Computed values

Calculations on a pair made of a substitutional Sc impurity at the Al site and a N vacancy (ScAl–VN) in aluminum nitride (charge +2, spin 1/2, about Cs symmetry, nucleus: Al with 3 N at 1.82 to 1.84 Å, 3.43 Å from the atom with the most spin) with DD-PBE0 on HSE06 geometries (remark: the isotropic part lacks core polarization) yield an isotropic component of the aluminum-27 hyperfine interaction of -8.27 MHz and a ²⁷Al dipolar hyperfine coupling b (A_∥ = a_iso + 2b) of 1.84 MHz.